First-principles data

V2Sr3O3S4 in P6_3, #173 | r2SCAN+U and HSE06 | ε_s: 13